Computed values

Formula & Space group & Case & Theory & Strain energy [meV atom⁻¹] & Mean in-plane stress (negative in compression) [GPa] \\
\hline
ordered In₀.₅Ga₀.₅P₀.₅As₀.₅ & No. 25 & -0.8% isotropic strain within the (001) plane & PET-OMAD-S (machine-learned potential) & 0.856 & -0.723 \\